DFT results

Be2SnGeAs4 (I-4); DFT-PBEsol; formation energy -0.15 eV/atom
HfTiZr4Si4 (P4/m); DFT (r2SCAN); formation energy -0.90 eV/atom
Sr2N (R-3m); optB88-vdW (remark: doubtful: it includes the strain energy of another functional's geometry); formation energy -0.74 eV/atom
MnRuRhGa (R3m); DFT-PBEsol; formation energy -0.35 eV/atom
MgK2SnS4 (P-42m); DFT (r2SCAN); formation energy -1.12 eV/atom
LuS2 (P2_1/c); r2SCAN-L; formation energy -1.82 eV/atom
VW3Se5Te3 (P3m1); rVV10; formation energy -0.15 eV/atom
tetragonal Mo2B (I4/mcm); DFT-PBEsol; formation energy -0.36 eV/atom; vs experiment: formation enthalpy -25.5 kcal/mol (298 K)
Ti3Rh2NiGa2Al (Amm2); SevenNet-0 (machine-learned potential); formation energy -0.75 eV/atom
Ir4CuAl3 (Pmmm); vdW-DF-cx; formation energy -0.69 eV/atom
CaLaGaGe (Amm2); DFT (LDA) (remark: doubtful: it includes the strain energy of another functional's geometry); formation energy -0.70 eV/atom
Pt8Li (I4/mmm); r2SCAN+SOC; formation energy -0.18 eV/atom